Ga6N5P [Cm], +4.5% biaxial strain in the (001) plane; GGA-PBEsol; lattice constant a 12.74 Å; lattice parameter b 3.438 Å; unit-cell edge length c 7.609 Å; volumetric mass density 5.397 g/cm3; average nearest-neighbor distance ⟨d_NN⟩ 2.005 Å; shortest N–neighbor distance in the first coordination shell 1.963 Å
SnCO4 [P2]; r²SCAN (remark: doubtful: it includes the strain energy of another functional's geometry); heat of formation -1.3 eV/atom
TaNb2C3 [Immm], -1.5% uniaxial strain along [001]; GGA-PBEsol; electronic density of states near the Fermi level (within about 0.2 eV) 0.329 states/eV per atom; E_strained − E_unstrained 4.032 meV/atom; uniaxial tensile stress (negative in compression) -7.850 GPa
ordered In0.25Sc0.75N [P-6m2, #187]; PBE+D3(BJ)-ATM; m_e* 0.26 m_0
AgSbCl4 [C2/m, #12], +3% equibiaxial strain in (100); PBE+D3(BJ) (remark: doubtful); hole effective mass (harmonic mean over directions) 2.259 m_0
MnPdPt2 [P4mm]; GGA-PBEsol; net magnetization 1.0 Bohr magnetons per atom
LaF3 [P-3m1], at 12 GPa; HSE06@PBE (remark: doubtful); calculated E_g^dir 9.239 eV; vs measured: LaF3 (P-3c1) at ambient pressure: band gap = 9.7 eV
PNbS4 [I-4, #82], +2% equibiaxial strain in (001); GGA-PBE; lowest zone-center optical phonon frequency (negative if imaginary) 96.61 1/cm
Cs3BrI2 [C2/m, #12], +3% equibiaxial strain in (010); GGA-PBEsol; lattice constant a 19.36 Å; lattice parameter b 6.125 Å; unit-cell edge length c 11.18 Å; volumetric mass density 4.492 g/cm3; average nearest-neighbor distance ⟨d_NN⟩ 3.794 Å; shortest Br–neighbor distance in the first coordination shell 3.749 Å
ScYN2 [C2/m, #12]; SevenNet-l3i5 (machine-learned potential); heat of formation -1.8 eV/atom
SnZrO3 [Pm-3m, #221]; GGA-PBE; volumetric mass density 5.879 g/cm3; average nearest-neighbor distance ⟨d_NN⟩ 2.261 Å; lattice constant a 4.176 Å; ⟨d⟩ from the Sn site to its 12 NNs 2.953 Å
α-NaOH [Cmcm], -1.5% uniaxial strain along [100]; PET-OMAD-S (machine-learned potential); E_strained − E_unstrained 1.712 meV/atom; uniaxial tensile stress (negative in compression) -1.539 GPa
Ni3AuCu2Sn2 [Pm, #6], +2.4% equibiaxial strain in (001); revPBE; electronic density of states near the Fermi level (within about 0.2 eV) 0.607 states/eV per atom; E_strained − E_unstrained 7.647 meV/atom; avg. in-plane stress (+ = tension) 3.183 GPa
ordered Sc0.5Al0.5N [R-3m, #166]; GGA-PBEsol; atomic volume 10 Å3/atom
SnPbTe2, nanosheet; PBE+SOC (remark: doubtful); E_vac − E_CBM 3.7 eV
CdZnSnO4 [Pmma, #51]; GGA-PBE; m_e* 0.15 m_0